Compound	Symmetry	System	Theory	Calculated bandgap energy [eV]
Na2CaGeCl6	No. 146	under biaxial strain of -2.25% in the (0001) plane	HSE06	5.0